1. monoclinic lutetium(III) oxide, Zn interstitial defect: r²SCAN, against HSE06's band edges defect's donor level, below the conduction-band bottom 1.51 eV, defect's deepest level, from the nearer band edge 1.51 eV
2. TiGeO4 in Cmmm: HSE06 (on a learned potential's structures, which DFT didn't relax again where its forces were small, with any size correction from that potential's own relaxations, and in HSE06's lattice) migration barrier for interstitial H along the easiest path, by HSE06 0.737 eV
3. Ag3Mn2 in #83, (121) face, slab: large: RPBE adsorption energy of H by RPBE -0.30 eV, adsorption energy of Cl by RPBE -1.48 eV, adsorption energy of H less that of Cl by RPBE 1.18 eV
4. IrPa3Sr8F44 in #1: r2SCAN (remark: the magnetic order is undecided) magnetic moment 0.04 μB/atom
5. ordered Mg0.75Cd0.25Se in #215, Tl dopant on a Cd site: the study of a defect (r²SCAN+rVV10, against HSE06's band edges) defect's formation energy in mid-gap, under the growth that favours it 0.46 eV
6. Cd(C5H3O2N2)(N3) in P21/c: r2SCAN mean surface energy of the equilibrium shape 0.19 J/m², share of the equilibrium shape on its main form of face 35 %, flatness of the equilibrium shape 1.37, elongation of the equilibrium shape 1.04, sphericity of the equilibrium shape 0.85, formation energy of a 5 nm particle -0.104 eV per atom
7. ordered Cd0.5Zn0.5SiP2 in #82: r²SCAN+rVV10 density 3.73 g/cm³, energy above competing phases 13 meV/atom, cohesive energy 3.68 eV/atom
8. scheelite calcium tungsten oxide, (001) face: r2SCAN surface energy 0.58 J/m2
9. Au3RbSe2 in #164: r²SCAN+rVV10 magnetic moment 0.00 μB/atom
10. PbGaO2 in R-3m: r2SCAN bulk modulus 139 GPa
11. Ba2CoMoO6 in Fm-3m, (111) surface: r2SCAN adsorption energy of H by r2SCAN -0.50 eV, adsorption energy of OH by r2SCAN -0.799 eV, adsorption energy of H less that of OH by r2SCAN 0.30 eV
12. SbSe2 in C2/m: HSE06 calculated band gap 1.18 eV